Relaxed structures from a DFT study of acetylacetone (enol) adsorbed on GaN(10-10), with one NH2 on each top Ga and one H on each top N

They can include metastable forms and reference structures, such as a clean host or a free molecule. Learned potentials proposed many of the starting structures, and made any amorphous part.

A slab (C5Ga48H44N60O2), relaxed in r2SCAN+rVV10 with the first 72 atoms held:
159
Lattice="10.8451 0 0 -4.9375 9.0948 0 0 0 35" pbc="T T F"
H 2.153 0.94 5
H 4.947 2.454 5.001
H 7.739 3.969 5
H -0.313 5.485 5.001
H 2.476 7.003 5
H 5.271 8.517 5.001
H 4.32 0.944 5.148
H 7.113 2.458 5.148
H -0.94 3.975 5.149
H 1.854 5.49 5.149
H 4.644 7.007 5.148
H -3.407 8.523 5.148
N 1.445 0.383 5.471
N 4.237 1.899 5.471
N 7.03 3.414 5.471
N -1.023 4.93 5.472
N 1.769 6.446 5.472
N 4.561 7.962 5.471
H 8.385 1.216 6.479
H 0.332 2.733 6.479
H 3.125 4.248 6.479
H 5.918 5.764 6.479
H -2.135 7.279 6.479
H 0.656 8.796 6.479
Ga 1.394 0.711 7.309
Ga 4.186 2.227 7.309
Ga 6.979 3.743 7.309
Ga -1.074 5.258 7.309
Ga 1.718 6.775 7.31
Ga 4.51 8.29 7.309
N 8.537 0.934 7.448
N 0.484 2.45 7.448
N 3.276 3.966 7.448
N 6.068 5.481 7.448
N -1.985 6.997 7.448
N 0.807 8.513 7.448
Ga 6.809 0.778 8.312
N 3.084 0.95 8.274
Ga -1.244 2.294 8.312
N 5.876 2.466 8.274
Ga 1.548 3.81 8.312
N 8.668 3.982 8.274
Ga 4.341 5.326 8.312
N 0.615 5.498 8.275
Ga -3.712 6.841 8.312
N 3.407 7.013 8.274
Ga -0.92 8.357 8.312
N 6.199 8.529 8.274
N 7.122 0.198 10.128
Ga 2.789 1.514 10.105
N -0.93 1.714 10.127
Ga 5.582 3.03 10.106
N 1.862 3.23 10.127
Ga 8.374 4.546 10.106
N 4.654 4.745 10.127
Ga 0.321 6.062 10.106
N -3.399 6.261 10.127
Ga 3.113 7.577 10.106
N -0.607 7.777 10.128
Ga 5.905 9.093 10.105
Ga 5.421 0.001 11.048
N 1.697 0.198 11.031
Ga 8.213 1.517 11.047
N 4.489 1.714 11.031
Ga 0.16 3.033 11.048
N 7.282 3.229 11.032
Ga 2.952 4.549 11.048
N -0.771 4.745 11.031
Ga 5.745 6.064 11.048
N 2.021 6.261 11.031
Ga -2.309 7.58 11.048
N 4.813 7.777 11.031
Ga 1.395 0.759 12.865
N 8.517 0.954 12.876
Ga 4.186 2.275 12.864
N 0.463 2.47 12.876
Ga 6.978 3.79 12.863
N 3.257 3.987 12.877
Ga -1.073 5.306 12.862
N 6.048 5.503 12.877
Ga 1.72 6.824 12.862
N -2.006 7.017 12.876
Ga 4.512 8.339 12.864
N 0.788 8.534 12.875
Ga 6.816 0.757 13.798
N 3.096 0.956 13.788
Ga 9.608 2.27 13.799
N 5.886 2.472 13.787
Ga 1.557 3.785 13.798
N 8.68 3.985 13.78
Ga 4.348 5.305 13.8
N 0.632 5.502 13.779
Ga 7.139 6.821 13.801
N 3.422 7.02 13.787
Ga -0.913 8.336 13.795
N -4.633 8.536 13.791
Ga -0.003 0.015 15.614
N 7.114 0.198 15.625
Ga 2.785 1.526 15.61
N 9.906 1.706 15.628
Ga 5.574 3.05 15.607
N 1.854 3.22 15.626
Ga -2.477 4.57 15.595
N 4.643 4.743 15.629
Ga 0.313 6.082 15.594
N 7.433 6.261 15.627
Ga 3.111 7.604 15.604
N -0.613 7.776 15.619
N 1.724 0.164 16.498
N 4.511 1.69 16.491
N 7.301 3.214 16.476
N -0.749 4.72 16.461
N 2.04 6.242 16.477
N 4.831 7.757 16.492
Ga 8.217 1.486 16.585
Ga 0.16 3.001 16.581
Ga 2.956 4.51 16.579
Ga 5.751 6.027 16.594
Ga -2.289 7.529 16.595
Ga 0.491 9.057 16.586
H 1.559 0.536 17.439
H 4.326 2.036 17.437
H 7.125 3.582 17.416
H -0.945 5.114 17.391
H 1.879 6.588 17.426
H 4.66 8.112 17.438
N 0.443 2.377 18.338
N 3.225 3.896 18.348
N 6.049 5.394 18.346
N -1.923 6.765 18.28
N 8.469 0.885 18.359
N 0.812 8.455 18.352
H 0.241 7.63 18.523
H 7.693 0.261 18.595
H -0.256 1.674 18.572
H 2.503 3.21 18.573
H 5.318 4.735 18.608
H -2.698 6.182 18.591
H 5.403 0.037 19.028
H 8.426 1.655 19.021
H 0.361 3.1 19.047
H 3.14 4.636 19.038
H 6.04 6.136 19.039
H -1.731 7.433 19.016
H -3.282 8.663 19.576
O 2.912 0.411 19.795
O -4.233 8.367 19.817
H 3.87 2.734 20.509
H 4.208 9.019 20.558
C 2.546 1.104 20.778
C 0.376 0.016 20.853
C 3.51 2.109 21.331
C 1.258 0.938 21.366
C 4.92 8.861 21.374
H 4.374 1.579 21.739
H 4.831 7.817 21.683
H 3.071 2.729 22.111
H 9.62 0.416 22.213
H 0.964 1.542 22.212

A slab (C5Ga48H44N60O2), relaxed in r2SCAN+rVV10 with the first 72 atoms held:
159
Lattice="10.8451 0 0 -4.9375 9.0948 0 0 0 35" pbc="T T F"
H 2.153 0.94 5
H 4.947 2.454 5.001
H 7.739 3.969 5
H -0.313 5.485 5.001
H 2.476 7.003 5
H 5.271 8.517 5.001
H 4.32 0.944 5.148
H 7.113 2.458 5.148
H -0.94 3.975 5.149
H 1.854 5.49 5.149
H 4.644 7.007 5.148
H -3.407 8.523 5.148
N 1.445 0.383 5.471
N 4.237 1.899 5.471
N 7.03 3.414 5.471
N -1.023 4.93 5.472
N 1.769 6.446 5.472
N 4.561 7.962 5.471
H 8.385 1.216 6.479
H 0.332 2.733 6.479
H 3.125 4.248 6.479
H 5.918 5.764 6.479
H -2.135 7.279 6.479
H 0.656 8.796 6.479
Ga 1.394 0.711 7.309
Ga 4.186 2.227 7.309
Ga 6.979 3.743 7.309
Ga -1.074 5.258 7.309
Ga 1.718 6.775 7.31
Ga 4.51 8.29 7.309
N 8.537 0.934 7.448
N 0.484 2.45 7.448
N 3.276 3.966 7.448
N 6.068 5.481 7.448
N -1.985 6.997 7.448
N 0.807 8.513 7.448
Ga 6.809 0.778 8.312
N 3.084 0.95 8.274
Ga -1.244 2.294 8.312
N 5.876 2.466 8.274
Ga 1.548 3.81 8.312
N 8.668 3.982 8.274
Ga 4.341 5.326 8.312
N 0.615 5.498 8.275
Ga -3.712 6.841 8.312
N 3.407 7.013 8.274
Ga -0.92 8.357 8.312
N 6.199 8.529 8.274
N 7.122 0.198 10.128
Ga 2.789 1.514 10.105
N -0.93 1.714 10.127
Ga 5.582 3.03 10.106
N 1.862 3.23 10.127
Ga 8.374 4.546 10.106
N 4.654 4.745 10.127
Ga 0.321 6.062 10.106
N -3.399 6.261 10.127
Ga 3.113 7.577 10.106
N -0.607 7.777 10.128
Ga 5.905 9.093 10.105
Ga 5.421 0.001 11.048
N 1.697 0.198 11.031
Ga 8.213 1.517 11.047
N 4.489 1.714 11.031
Ga 0.16 3.033 11.048
N 7.282 3.229 11.032
Ga 2.952 4.549 11.048
N -0.771 4.745 11.031
Ga 5.745 6.064 11.048
N 2.021 6.261 11.031
Ga -2.309 7.58 11.048
N 4.813 7.777 11.031
Ga 1.394 0.759 12.864
N 8.516 0.954 12.876
Ga 4.186 2.275 12.863
N 0.464 2.471 12.877
Ga 6.978 3.791 12.863
N 3.256 3.987 12.877
Ga -1.073 5.307 12.862
N 6.047 5.502 12.877
Ga 1.72 6.824 12.864
N -2.005 7.019 12.876
Ga 4.51 8.339 12.864
N 0.787 8.534 12.876
Ga 6.816 0.756 13.799
N 3.095 0.956 13.788
Ga 9.608 2.271 13.797
N 5.887 2.47 13.783
Ga 1.557 3.788 13.8
N -2.163 3.986 13.779
Ga 4.347 5.304 13.8
N 0.63 5.504 13.783
Ga 7.139 6.821 13.797
N 3.421 7.021 13.79
Ga -0.913 8.337 13.799
N -4.634 8.536 13.789
Ga -0.006 0.015 15.609
N 7.114 0.194 15.628
Ga 2.785 1.531 15.608
N 9.906 1.706 15.626
Ga 5.574 3.05 15.6
N 1.853 3.224 15.629
Ga -2.479 4.569 15.594
N 4.641 4.743 15.628
Ga 0.315 6.084 15.599
N 7.436 6.262 15.623
Ga 3.108 7.597 15.61
N -0.614 7.778 15.626
N 1.72 0.17 16.495
N 4.511 1.69 16.484
N 7.302 3.21 16.468
N -0.752 4.724 16.467
N 2.04 6.236 16.487
N 4.835 7.751 16.496
Ga 8.215 1.489 16.581
Ga 0.162 3.002 16.578
Ga 2.959 4.507 16.594
Ga 5.755 6.019 16.591
Ga -2.298 7.535 16.592
Ga 0.489 9.061 16.59
H 1.535 0.532 17.436
H 4.326 2.071 17.419
H 7.119 3.592 17.403
H -0.931 5.099 17.405
H 1.855 6.601 17.427
H 4.67 8.113 17.44
N 0.426 2.38 18.342
N 3.26 3.821 18.325
N 6.098 5.316 18.301
N -1.953 6.825 18.304
N 0.805 8.414 18.337
N 8.496 0.889 18.351
H 7.801 0.18 18.578
H -0.326 1.728 18.569
H 2.507 3.187 18.588
H 5.381 4.659 18.599
H -2.657 6.135 18.557
H 0.116 7.707 18.586
H 8.377 1.626 19.04
H 0.374 3.118 19.038
H 5.699 0.03 19.06
H 3.332 4.509 19.067
H 6.198 5.991 19.05
H -1.933 7.491 19.066
H 3.517 7.008 19.447
H 10.339 0.034 20.05
H 1.745 1.091 19.974
H 3.154 0.086 20.438
C 3.604 7.14 20.531
C 5.849 8.299 20.579
C 2.154 0.417 20.727
H 3.116 8.087 20.763
C 5.054 7.161 20.918
H 3.095 6.319 21.033
C -3.673 8.343 20.954
O 5.546 6.17 21.51
O -3.111 7.332 21.584
H 2.269 0.965 21.667
H 6.978 6.644 21.692

A slab (C5Ga48H44N60O2), relaxed in r2SCAN+rVV10 with the first 72 atoms held:
159
Lattice="10.8451 0 0 -4.9375 9.0948 0 0 0 35" pbc="T T F"
H 2.153 0.94 5
H 4.947 2.454 5.001
H 7.739 3.969 5
H -0.313 5.485 5.001
H 2.476 7.003 5
H 5.271 8.517 5.001
H 4.32 0.944 5.148
H 7.113 2.458 5.148
H -0.94 3.975 5.149
H 1.854 5.49 5.149
H 4.644 7.007 5.148
H -3.407 8.523 5.148
N 1.445 0.383 5.471
N 4.237 1.899 5.471
N 7.03 3.414 5.471
N -1.023 4.93 5.472
N 1.769 6.446 5.472
N 4.561 7.962 5.471
H 8.385 1.216 6.479
H 0.332 2.733 6.479
H 3.125 4.248 6.479
H 5.918 5.764 6.479
H -2.135 7.279 6.479
H 0.656 8.796 6.479
Ga 1.394 0.711 7.309
Ga 4.186 2.227 7.309
Ga 6.979 3.743 7.309
Ga -1.074 5.258 7.309
Ga 1.718 6.775 7.31
Ga 4.51 8.29 7.309
N 8.537 0.934 7.448
N 0.484 2.45 7.448
N 3.276 3.966 7.448
N 6.068 5.481 7.448
N -1.985 6.997 7.448
N 0.807 8.513 7.448
Ga 6.809 0.778 8.312
N 3.084 0.95 8.274
Ga -1.244 2.294 8.312
N 5.876 2.466 8.274
Ga 1.548 3.81 8.312
N 8.668 3.982 8.274
Ga 4.341 5.326 8.312
N 0.615 5.498 8.275
Ga -3.712 6.841 8.312
N 3.407 7.013 8.274
Ga -0.92 8.357 8.312
N 6.199 8.529 8.274
N 7.122 0.198 10.128
Ga 2.789 1.514 10.105
N -0.93 1.714 10.127
Ga 5.582 3.03 10.106
N 1.862 3.23 10.127
Ga 8.374 4.546 10.106
N 4.654 4.745 10.127
Ga 0.321 6.062 10.106
N -3.399 6.261 10.127
Ga 3.113 7.577 10.106
N -0.607 7.777 10.128
Ga 5.905 9.093 10.105
Ga 5.421 0.001 11.048
N 1.697 0.198 11.031
Ga 8.213 1.517 11.047
N 4.489 1.714 11.031
Ga 0.16 3.033 11.048
N 7.282 3.229 11.032
Ga 2.952 4.549 11.048
N -0.771 4.745 11.031
Ga 5.745 6.064 11.048
N 2.021 6.261 11.031
Ga -2.309 7.58 11.048
N 4.813 7.777 11.031
Ga 1.394 0.758 12.865
N 8.516 0.954 12.876
Ga 4.185 2.274 12.864
N 0.463 2.469 12.876
Ga 6.978 3.79 12.863
N 3.255 3.986 12.876
Ga -1.074 5.306 12.862
N 6.048 5.502 12.877
Ga 1.72 6.824 12.862
N -2.006 7.018 12.877
Ga 4.512 8.339 12.865
N 0.787 8.534 12.876
Ga 6.816 0.756 13.799
N 3.095 0.955 13.789
Ga 9.609 2.269 13.799
N 5.887 2.47 13.785
Ga 1.556 3.786 13.797
N 8.681 3.985 13.779
Ga 4.347 5.304 13.798
N 0.631 5.503 13.78
Ga 7.138 6.821 13.8
N 3.421 7.02 13.788
Ga -0.914 8.336 13.797
N -4.633 8.536 13.793
Ga -0.004 0.013 15.618
N 7.113 0.196 15.628
Ga 2.783 1.528 15.61
N 9.908 1.705 15.628
Ga 5.574 3.049 15.603
N 1.85 3.221 15.626
Ga -2.48 4.569 15.594
N 4.641 4.74 15.624
Ga 0.313 6.084 15.595
N 7.432 6.26 15.626
Ga 3.111 7.601 15.607
N -0.614 7.777 15.623
N 1.723 0.167 16.503
N 4.509 1.692 16.488
N 7.301 3.21 16.473
N -0.753 4.725 16.461
N 2.039 6.24 16.479
N 4.833 7.749 16.495
Ga 8.22 1.485 16.584
Ga 0.157 3.005 16.579
Ga 2.957 4.509 16.579
Ga 5.75 6.019 16.594
Ga -2.293 7.528 16.594
Ga 0.489 9.06 16.589
H 4.32 2.053 17.429
H 7.125 3.584 17.412
H -0.944 5.112 17.394
H 1.873 6.588 17.427
H 4.658 8.111 17.438
H 1.571 0.52 17.453
N 8.487 0.848 18.342
N 3.229 3.866 18.334
N 6.053 5.335 18.325
N -1.941 6.791 18.294
N 0.431 2.438 18.357
N 0.797 8.458 18.358
H 7.7 0.241 18.581
H -0.215 1.687 18.595
H 2.464 3.231 18.572
H 5.339 4.647 18.556
H -2.701 6.179 18.586
H 0.184 7.668 18.551
H 5.47 0.065 19.044
H 8.498 1.592 19.033
H 0.259 3.173 19.036
H 3.223 4.599 19.037
H 6.019 6.048 19.046
H -1.81 7.478 19.027
H -3.556 8.44 19.71
O 6.35 8.06 19.892
O 2.511 0.322 19.955
H 3.823 8.434 20.427
H 3.457 2.58 20.603
C 1.98 1.063 20.818
C 5.851 8.838 20.831
C 0.667 0.804 21.317
C 4.494 8.455 21.289
C 2.771 2.212 21.366
H 2.127 3.017 21.72
H 4.524 7.446 21.71
H 9.049 0.052 22.036
H 0.236 1.444 22.073
H 3.361 1.854 22.215

A slab (C5Ga48H44N60O2), relaxed in r2SCAN+rVV10 with the first 72 atoms held:
159
Lattice="10.8451 0 0 -4.9375 9.0948 0 0 0 35" pbc="T T F"
H 2.153 0.94 5
H 4.947 2.454 5.001
H 7.739 3.969 5
H -0.313 5.485 5.001
H 2.476 7.003 5
H 5.271 8.517 5.001
H 4.32 0.944 5.148
H 7.113 2.458 5.148
H -0.94 3.975 5.149
H 1.854 5.49 5.149
H 4.644 7.007 5.148
H -3.407 8.523 5.148
N 1.445 0.383 5.471
N 4.237 1.899 5.471
N 7.03 3.414 5.471
N -1.023 4.93 5.472
N 1.769 6.446 5.472
N 4.561 7.962 5.471
H 8.385 1.216 6.479
H 0.332 2.733 6.479
H 3.125 4.248 6.479
H 5.918 5.764 6.479
H -2.135 7.279 6.479
H 0.656 8.796 6.479
Ga 1.394 0.711 7.309
Ga 4.186 2.227 7.309
Ga 6.979 3.743 7.309
Ga -1.074 5.258 7.309
Ga 1.718 6.775 7.31
Ga 4.51 8.29 7.309
N 8.537 0.934 7.448
N 0.484 2.45 7.448
N 3.276 3.966 7.448
N 6.068 5.481 7.448
N -1.985 6.997 7.448
N 0.807 8.513 7.448
Ga 6.809 0.778 8.312
N 3.084 0.95 8.274
Ga -1.244 2.294 8.312
N 5.876 2.466 8.274
Ga 1.548 3.81 8.312
N 8.668 3.982 8.274
Ga 4.341 5.326 8.312
N 0.615 5.498 8.275
Ga -3.712 6.841 8.312
N 3.407 7.013 8.274
Ga -0.92 8.357 8.312
N 6.199 8.529 8.274
N 7.122 0.198 10.128
Ga 2.789 1.514 10.105
N -0.93 1.714 10.127
Ga 5.582 3.03 10.106
N 1.862 3.23 10.127
Ga 8.374 4.546 10.106
N 4.654 4.745 10.127
Ga 0.321 6.062 10.106
N -3.399 6.261 10.127
Ga 3.113 7.577 10.106
N -0.607 7.777 10.128
Ga 5.905 9.093 10.105
Ga 5.421 0.001 11.048
N 1.697 0.198 11.031
Ga 8.213 1.517 11.047
N 4.489 1.714 11.031
Ga 0.16 3.033 11.048
N 7.282 3.229 11.032
Ga 2.952 4.549 11.048
N -0.771 4.745 11.031
Ga 5.745 6.064 11.048
N 2.021 6.261 11.031
Ga -2.309 7.58 11.048
N 4.813 7.777 11.031
Ga 1.394 0.759 12.863
N 8.517 0.955 12.876
Ga 4.186 2.275 12.863
N 0.463 2.47 12.876
Ga 6.979 3.791 12.864
N 3.255 3.986 12.876
Ga -1.074 5.307 12.863
N 6.048 5.502 12.876
Ga 1.718 6.822 12.863
N -2.005 7.018 12.876
Ga 4.511 8.338 12.863
N 0.786 8.533 12.877
Ga 6.817 0.756 13.797
N 3.096 0.956 13.786
Ga 9.609 2.272 13.8
N 5.889 2.47 13.783
Ga 1.554 3.788 13.799
N -2.164 3.987 13.786
Ga 4.347 5.303 13.797
N 0.627 5.503 13.786
Ga 7.14 6.82 13.799
N 3.42 7.019 13.785
Ga -0.914 8.335 13.799
N -4.633 8.535 13.786
Ga -0.009 0.017 15.605
N 7.113 0.193 15.625
Ga 2.784 1.536 15.604
N 9.906 1.71 15.628
Ga 5.576 3.048 15.601
N 1.849 3.227 15.627
Ga -2.479 4.565 15.605
N 4.644 4.741 15.623
Ga 0.315 6.081 15.604
N 7.437 6.259 15.627
Ga 3.108 7.596 15.604
N -0.618 7.773 15.628
N 1.717 0.175 16.485
N 4.51 1.69 16.481
N 7.302 3.201 16.481
N -0.753 4.723 16.486
N 2.04 6.238 16.482
N 4.834 7.751 16.483
Ga 8.219 1.476 16.588
Ga 0.165 2.996 16.59
Ga 2.96 4.512 16.586
Ga 5.749 6.024 16.588
Ga -2.304 7.542 16.59
Ga 0.488 9.059 16.584
H 1.54 0.539 17.427
H 4.327 2.07 17.417
H 7.11 3.579 17.416
H -0.93 5.098 17.424
H 1.865 6.603 17.424
H 4.655 8.121 17.423
N 8.54 0.804 18.323
N 0.468 2.358 18.345
N 3.252 3.82 18.313
N 6.068 5.325 18.304
N -1.997 6.892 18.337
N 0.804 8.42 18.332
H 5.364 4.631 18.549
H 7.822 0.128 18.578
H -0.227 1.654 18.589
H 2.489 3.19 18.555
H -2.717 6.217 18.59
H 0.09 7.745 18.602
H 5.724 0.058 19.033
H 8.539 1.512 19.048
H 0.411 3.074 19.063
H 3.312 4.498 19.065
H 6.09 5.983 19.076
H -2.019 7.606 19.059
H 8.48 3.879 19.559
H 3.18 1.673 20.138
H 6.593 1.715 20.564
C 8.371 3.798 20.646
H 4.414 0.596 20.834
C 6.125 2.648 20.845
C 3.862 1.522 20.98
H 8.835 2.864 20.966
C 6.908 3.836 20.979
C 4.772 2.69 21.092
H -1.965 4.648 21.097
O 6.392 4.918 21.347
O 4.189 3.811 21.456
H 4.959 4.497 21.496
H 3.252 1.444 21.881

A slab (C5Ga48H44N60O2), relaxed in r2SCAN+rVV10 with the first 72 atoms held:
159
Lattice="10.8451 0 0 -4.9375 9.0948 0 0 0 35" pbc="T T F"
H 2.153 0.94 5
H 4.947 2.454 5.001
H 7.739 3.969 5
H -0.313 5.485 5.001
H 2.476 7.003 5
H 5.271 8.517 5.001
H 4.32 0.944 5.148
H 7.113 2.458 5.148
H -0.94 3.975 5.149
H 1.854 5.49 5.149
H 4.644 7.007 5.148
H -3.407 8.523 5.148
N 1.445 0.383 5.471
N 4.237 1.899 5.471
N 7.03 3.414 5.471
N -1.023 4.93 5.472
N 1.769 6.446 5.472
N 4.561 7.962 5.471
H 8.385 1.216 6.479
H 0.332 2.733 6.479
H 3.125 4.248 6.479
H 5.918 5.764 6.479
H -2.135 7.279 6.479
H 0.656 8.796 6.479
Ga 1.394 0.711 7.309
Ga 4.186 2.227 7.309
Ga 6.979 3.743 7.309
Ga -1.074 5.258 7.309
Ga 1.718 6.775 7.31
Ga 4.51 8.29 7.309
N 8.537 0.934 7.448
N 0.484 2.45 7.448
N 3.276 3.966 7.448
N 6.068 5.481 7.448
N -1.985 6.997 7.448
N 0.807 8.513 7.448
Ga 6.809 0.778 8.312
N 3.084 0.95 8.274
Ga -1.244 2.294 8.312
N 5.876 2.466 8.274
Ga 1.548 3.81 8.312
N 8.668 3.982 8.274
Ga 4.341 5.326 8.312
N 0.615 5.498 8.275
Ga -3.712 6.841 8.312
N 3.407 7.013 8.274
Ga -0.92 8.357 8.312
N 6.199 8.529 8.274
N 7.122 0.198 10.128
Ga 2.789 1.514 10.105
N -0.93 1.714 10.127
Ga 5.582 3.03 10.106
N 1.862 3.23 10.127
Ga 8.374 4.546 10.106
N 4.654 4.745 10.127
Ga 0.321 6.062 10.106
N -3.399 6.261 10.127
Ga 3.113 7.577 10.106
N -0.607 7.777 10.128
Ga 5.905 9.093 10.105
Ga 5.421 0.001 11.048
N 1.697 0.198 11.031
Ga 8.213 1.517 11.047
N 4.489 1.714 11.031
Ga 0.16 3.033 11.048
N 7.282 3.229 11.032
Ga 2.952 4.549 11.048
N -0.771 4.745 11.031
Ga 5.745 6.064 11.048
N 2.021 6.261 11.031
Ga -2.309 7.58 11.048
N 4.813 7.777 11.031
Ga 1.395 0.758 12.859
N 8.513 0.954 12.878
Ga 4.192 2.277 12.863
N 0.466 2.472 12.875
Ga 6.979 3.79 12.863
N 3.262 3.991 12.879
Ga -1.072 5.306 12.865
N 6.048 5.503 12.878
Ga 1.719 6.823 12.864
N -2.003 7.018 12.881
Ga 4.506 8.336 12.865
N 0.791 8.536 12.878
Ga 6.814 0.759 13.808
N 3.099 0.949 13.771
Ga 9.606 2.277 13.791
N 5.892 2.477 13.788
Ga 1.557 3.795 13.794
N 8.677 3.99 13.782
Ga 4.35 5.311 13.808
N 0.628 5.508 13.784
Ga 7.14 6.814 13.796
N 3.414 7.021 13.794
Ga -0.903 8.334 13.796
N -4.631 8.528 13.776
Ga 10.825 0.024 15.584
N 7.099 0.189 15.642
Ga 2.786 1.55 15.58
N 9.904 1.709 15.61
Ga 5.579 3.064 15.61
N 1.861 3.235 15.613
Ga -2.465 4.549 15.613
N 4.668 4.768 15.642
Ga 0.327 6.056 15.618
N 7.448 6.254 15.642
Ga 3.091 7.594 15.618
N -0.596 7.766 15.639
N 4.501 1.706 16.441
N 1.711 0.185 16.454
N 7.302 3.201 16.481
N -0.746 4.701 16.454
N 2.047 6.221 16.497
Ga -2.302 7.581 16.5
N 4.817 7.774 16.465
Ga 5.405 0.001 16.604
Ga 8.227 1.474 16.576
Ga 0.177 2.984 16.577
Ga 2.981 4.493 16.592
Ga 5.753 6.072 16.603
H 1.553 0.564 17.395
H 4.28 2.097 17.37
H -0.876 4.928 17.447
H 4.657 8.157 17.404
H 7.224 3.496 17.458
H 1.821 6.453 17.468
N 8.553 0.83 18.321
N 0.535 2.314 18.3
N 3.395 3.749 18.264
N -2.142 7.221 18.426
N 0.379 8.746 18.444
H -0.146 1.595 18.534
N 6.089 5.949 18.454
H 7.764 0.279 18.648
H -1.502 6.445 18.644
H 2.601 3.338 18.743
H 6.567 5.12 18.798
H -3.087 6.974 18.766
H 0.669 7.837 18.795
H 3.912 4.335 18.906
H -1.727 8.046 18.863
H 5.674 0.38 19.048
H 8.67 1.586 18.988
H 0.417 3.024 19.02
O -2.251 4.317 18.996
O 0.273 5.775 18.951
H 5.273 6.111 19.032
C -1.915 4.173 20.2
C 0.3 5.377 20.152
H 2.411 5.462 20.413
H 7.455 2.658 20.585
C -0.706 4.623 20.783
C 1.516 5.769 20.96
H 1.55 6.859 21.045
C 7.936 3.484 21.114
H 7.149 4.2 21.369
H -0.551 4.383 21.827
H 8.38 3.123 22.041
H 1.533 5.335 21.959

A slab (C5Ga48H44N60O2), relaxed in r2SCAN+rVV10 with the first 72 atoms held:
159
Lattice="10.8451 0 0 -4.9375 9.0948 0 0 0 35" pbc="T T F"
H 2.153 0.94 5
H 4.947 2.454 5.001
H 7.739 3.969 5
H -0.313 5.485 5.001
H 2.476 7.003 5
H 5.271 8.517 5.001
H 4.32 0.944 5.148
H 7.113 2.458 5.148
H -0.94 3.975 5.149
H 1.854 5.49 5.149
H 4.644 7.007 5.148
H -3.407 8.523 5.148
N 1.445 0.383 5.471
N 4.237 1.899 5.471
N 7.03 3.414 5.471
N -1.023 4.93 5.472
N 1.769 6.446 5.472
N 4.561 7.962 5.471
H 8.385 1.216 6.479
H 0.332 2.733 6.479
H 3.125 4.248 6.479
H 5.918 5.764 6.479
H -2.135 7.279 6.479
H 0.656 8.796 6.479
Ga 1.394 0.711 7.309
Ga 4.186 2.227 7.309
Ga 6.979 3.743 7.309
Ga -1.074 5.258 7.309
Ga 1.718 6.775 7.31
Ga 4.51 8.29 7.309
N 8.537 0.934 7.448
N 0.484 2.45 7.448
N 3.276 3.966 7.448
N 6.068 5.481 7.448
N -1.985 6.997 7.448
N 0.807 8.513 7.448
Ga 6.809 0.778 8.312
N 3.084 0.95 8.274
Ga -1.244 2.294 8.312
N 5.876 2.466 8.274
Ga 1.548 3.81 8.312
N 8.668 3.982 8.274
Ga 4.341 5.326 8.312
N 0.615 5.498 8.275
Ga -3.712 6.841 8.312
N 3.407 7.013 8.274
Ga -0.92 8.357 8.312
N 6.199 8.529 8.274
N 7.122 0.198 10.128
Ga 2.789 1.514 10.105
N -0.93 1.714 10.127
Ga 5.582 3.03 10.106
N 1.862 3.23 10.127
Ga 8.374 4.546 10.106
N 4.654 4.745 10.127
Ga 0.321 6.062 10.106
N -3.399 6.261 10.127
Ga 3.113 7.577 10.106
N -0.607 7.777 10.128
Ga 5.905 9.093 10.105
Ga 5.421 0.001 11.048
N 1.697 0.198 11.031
Ga 8.213 1.517 11.047
N 4.489 1.714 11.031
Ga 0.16 3.033 11.048
N 7.282 3.229 11.032
Ga 2.952 4.549 11.048
N -0.771 4.745 11.031
Ga 5.745 6.064 11.048
N 2.021 6.261 11.031
Ga -2.309 7.58 11.048
N 4.813 7.777 11.031
Ga 1.399 0.761 12.863
N 8.52 0.956 12.874
Ga 4.186 2.274 12.863
N 0.469 2.474 12.878
Ga 6.981 3.79 12.867
N 3.256 3.986 12.878
Ga -1.073 5.306 12.865
N 6.051 5.502 12.882
Ga 1.713 6.82 12.864
N -2.002 7.018 12.877
Ga 4.511 8.338 12.859
N 0.785 8.533 12.876
Ga 6.814 0.762 13.79
N 3.098 0.961 13.788
Ga -1.236 2.279 13.795
N 5.884 2.475 13.783
Ga 1.557 3.792 13.807
N -2.164 3.993 13.79
Ga 4.348 5.297 13.796
N 0.623 5.502 13.792
Ga -3.695 6.818 13.797
N 3.423 7.011 13.774
Ga -0.914 8.339 13.804
N -4.63 8.528 13.774
Ga -0.003 0.035 15.582
N 7.114 0.196 15.607
Ga 2.788 1.538 15.614
N -0.93 1.72 15.616
Ga 5.586 3.03 15.616
N 1.873 3.243 15.64
Ga 8.378 4.54 15.624
N 4.654 4.737 15.644
Ga 0.299 6.082 15.614
N -3.391 6.25 15.644
Ga 3.091 7.604 15.58
N -0.627 7.771 15.628
N 1.71 0.178 16.46
N 4.509 1.681 16.479
N 7.305 3.185 16.463
N -0.745 4.709 16.501
Ga 5.746 6.071 16.498
N 2.026 6.257 16.463
N 4.823 7.768 16.451
Ga 8.229 1.467 16.578
Ga 0.186 2.98 16.593
Ga 2.952 4.552 16.595
Ga -2.306 7.571 16.608
Ga 0.502 9.048 16.583
H 1.49 0.592 17.38
H 1.85 6.65 17.398
H 4.656 8.151 17.389
H 4.441 1.971 17.459
H 7.17 3.419 17.454
H -0.948 4.971 17.469
N 8.591 0.789 18.3
N 0.595 2.232 18.268
N 0.836 8.385 18.312
N 5.829 5.689 18.433
N -2.023 7.167 18.415
H 7.906 0.069 18.523
N 3.276 4.404 18.45
H -0.002 7.886 18.623
H -0.206 1.82 18.736
H 6.576 5.021 18.692
H 4.894 5.279 18.674
H -2.236 6.224 18.731
H 3.659 3.532 18.803
H 1.093 2.83 18.914
H 5.923 0.044 18.975
H 8.464 1.492 19.024
O 5.721 2.764 18.985
O 8.188 4.282 18.99
H 2.481 4.665 19.022
H 5.985 6.542 18.961
H -2.435 7.829 19.062
C 6.052 2.587 20.182
C 8.244 3.824 20.172
H -0.49 3.803 20.416
H 4.597 1.041 20.513
C 7.256 3.036 20.782
C -1.362 4.174 20.962
H -1.263 5.261 21.01
C 5.067 1.852 21.071
H 4.275 2.551 21.356
H 7.424 2.753 21.813
H 5.519 1.464 21.983
H -1.36 3.762 21.969
